| Compound | Symmetry | Case | Theory | Remark | Result |
|---|---|---|---|---|---|
| α-cristobalite SiO2(101) with 4.9 single silanols per nm² | - | band of the O-H stretch of weakly hydrogen-bonded OH bonded to Si (the lower in wavenumber of 2 such; one mode per cell) at the reacting site after the step O-SiMe3* + ZnEt2 → O-ZnEt* + SiMe3Et (earlier: SiMe3(NMe2) binds at O-H and loses NMe2 as HNMe2), 1.6 nm² cell | DFT-PBEsol | the product may have lower forms | average bond length for the stretching mode 0.984 Å |
| zinc-blende GaAs | F-43m | Si on As's site next to a vacancy of As, charge -1, spin 1/2, about C1 symmetry, nucleus: As with 4 Ga at 2.44 to 2.48 Å, 2.48 Å from the atom with the most spin | DD-PBE0 on HSE06 geometries | this charge is never the stable one; the isotropic part lacks core polarization | ⁷⁵As isotropic hyperfine coupling constant a_iso 110 MHz; ⁷⁵As anisotropic hyperfine constant b (A∥ = a + 2b) 17.3 MHz |
| F-terminated m-HfO2(-111) (18.3 F nm⁻²) | - | surface F atom (bonded to Hf, and to Al of the adsorbate; 0.1 Å above the adsorbate-free surface's top heavy atom) beside intact adsorbed AlEt3, adsorption density 0.76 nm⁻² | HSE06 ΔSCF on r²SCAN+rVV10 geometries | its lab check passed, but had no case like this; the surface is metastable, as it has a lower form; partly dissociated, with a bond stretched by over 18%; a bond of the surface opens | F 1s binding energy (referenced to the vacuum level of the adsorbate-free surface, calibrated to one measured line) 693.09 eV |
| Al(111) (clean surface) | - | ordered monolayer of the amine C12H27N (R-NH2 → RNH2*, R = dodecyl), grafting density 4.15 molecules/nm², 2 per simulation cell | r²SCAN+rVV10 on rev-vdW-DF2 geometries | not checked against measurements; a thicker slab binds a little more weakly | SAM formation energy per molecule vs the unfunctionalized surface and gas-phase precursor (negative if exothermic) -1.59 eV |
| [Si(C9H6NO)(OH)4]⁻ dissolved in water | - | trigonal bipyramidal, singlet, ligand bound by 1 phenolic O; ligand, in any protonation state: 8-hydroxyquinolinate | ωB97M-V/SMD//B3LYP-D4 with no outer waters | - | Wiberg bond order from Si to the ligand's phenolic O 0.48; lowest Si–OH WBI 0.57; maximum silicon–hydroxide bond order (Wiberg) 0.68 |
| dissociation of adsorbed AlH(CH3)2 into Al(CH3)2* and H* on Al-terminated Al3Ti(110) bearing 3.6 CH3CH(CH3)O per nm² | - | 1.4 nm² surface supercell | harmonic transition-state theory on optB88-vdW//rev-vdW-DF2 | the same calculation in rev-vdW-DF2 missed its lab check on clean surfaces' barriers; the layer rearranges into a higher form than its reference, and a lower one may exist; the barrier may be too low, as DFT didn't follow the whole path | log10 of the reactive sticking coefficient at 300 °C, neglecting site blocking by the layer -4.9 |
| cubic NZr | #225 | tensile axis ∥ [210], all other σij = 0 | DFT-r2SCAN | - | length of the most stretched Zr–N bond at 0% tensile strain 2.293 Å; length of the most stretched Zr–N bond at 1% tensile strain 2.307 Å; length of the most stretched Zr–N bond at 2.5% tensile strain 2.329 Å; length of the most stretched Zr–N bond at 5% tensile strain 2.368 Å; length of the most stretched Zr–N bond at 7.5% tensile strain 2.410 Å; length of the most stretched Zr–N bond at 10% tensile strain 2.455 Å |
| AlN | - | Si on the Al site neighboring Ge on the Al site, charge 0, atom: Ge with 3 N at 2.00 to 2.02 Å, part of the defect | HSE06 ΔSCF on r²SCAN geometries | such values missed their lab check | Ge 2p core-level shift with respect to Ge_Al in the +1 charge state -2.21 eV |
| dissociation of adsorbed CH3CH2OH into adsorbed CH2CH2OH and H on Rh(111) with 1.9 preadsorbed Cp ligands per nm² | - | 1.57 nm² surface supercell | RPBE//rev-vdW-DF2 | - | activation energy of the reverse reaction from the separately adsorbed products 0.63 eV |
| Ru(0001) with 1 ML of H in fcc sites | - | N atom (in C16H40N4Ta, which has no bond to the surface; bonded to C and Ta) of reacted Ta(NtBu)(NEt2)3 (turned into C16H40N4Ta (with H from the slab, with no bond to the surface)), adsorption density 0.63 nm⁻² | RPBE ΔSCF on r²SCAN+rVV10 geometries | its lab check passed, but had no case like this; other products may be lower; the hole is probably overscreened in this small cell; a charge-transfer final state, so the main line may lie higher | binding energy of the N 1s photoemission line (zero at the Fermi level, calibrated using one measured line) 397.95 eV |
| θ-Al2O3 | #12 | Si on the Al site neighboring N on the O site, charge +1, spin 1/2, on the Al site with 4 O at a mean 1.77 Å and the O site with 3 Al at a mean 1.79 Å, about C1 symmetry, nucleus: Al with 3 O at 1.74 to 1.78 Å and 1 N at 1.86 Å, 1.86 Å from the atom with the most spin | PBEsol on HSE06 geometries | - | aluminum-27 nuclear quadrupole coupling eQV_zz/h 6.81 MHz; Voronoi spin population of the atom 0.002 electrons |
| amorphous Ga-Zn oxide (Ga:Zn = 1:2) | - | H atom (neighbours Zn at 1.63 Å (which has 3 O), Zn at 1.69 Å (3 O); nearest O at 2.29 and 2.58 Å) at an O vacancy with one H 3.9 Å away (charge -1; as H on metal; the missing O was bonded to 4 Zn; the metals nearest to the vacant site are Zn at 1.6 Å, Zn at 1.8 Å, Zn at 1.9 Å, Zn at 2.1 Å and Zn at 2.9 Å) | LAK on r²SCAN geometries | such values missed their lab check, which had only other elements; a learned potential made the glass; it may ionize in a larger cell; metals trap two of the electrons, and in HSE06 such forms are almost never as stable as charge +1 | ²H quadrupole coupling C_Q (eQV_zz/h) -0.052 MHz; asymmetry ηQ of the quadrupole coupling tensor 0.78 |
| rhombohedral FOY | #166 | As on the O site | DD-RSH-CAM | the carriers may be the host's own; a charge may not be stable; this method missed its lab check | most positive stable charge state 7 e |
| reaction Ni(iPr-dad)2* → Ni(iPr-dad)* + iPr-dad* on Al/Ni-terminated NiAl(110) precovered with 1.8 CH3CH(CH2)CH3 per nm² | - | 1.64 nm² cell, iPr-dad: 1,4-diisopropyl-1,4-diazabutadiene | rev-vdW-DF2 | this method missed its lab check on clean surfaces' barriers; any barrier to entering the layer is left out; DFT didn't follow the whole path | apparent activation energy relative to the gas-phase reactant -0.26 eV |
| Si-C bond oxidation by H2O2(aq) (low-k organosilicate, cluster model Si(OH)F2-CH3) | - | reactants plus 3 explicit H2O, etchant conc. 1 M, multistep oxidative route | r²SCAN-D4/SMD//B3LYP-D4 | this method missed its lab check; the change with temperature is unreliable | log10 k (Eyring, per bond, k in s⁻¹, 80 °C, 1 M etchant) -1.7 |
| the reaction ScCp2Cl* → ScCp2* + Cl* on Al/Sc-terminated Al3Sc(111) precovered with 2.5 (Cp) per nm² | - | 2.03 nm² cell | rev-vdW-DF2 | the surface itself rearranges | r(Sc···Cl) of the scissile bond in the transition structure 3.77 Å; TS imaginary mode frequency with a frozen slab (absolute value) 27 cm⁻¹; net charge on the adsorbate at the saddle point (Bader partitioning) -0.36 e; zero-point vibrational energy correction to the forward reaction barrier -0.01 eV |